tetragonal ordered Cs₀.₅Rb₀.₅NaSe₀.₅Te₀.₅ (space group #99) / DFT (PBEsol) / volume: 35 Å³/atom
cubic ordered Mn₃In₀.₅Ga₀.₅C (space group #225), -1% uniaxial strain along [001] / DFT (r2SCAN) / density: 6.895 g/cm³ / mean distance to the nearest neighbour: 2.170 Å / shortest distance from C to its first shell of neighbours: 1.992 Å / longest distance from C to its first shell of neighbours: 2.016 Å / mean transverse strain: 0.200 %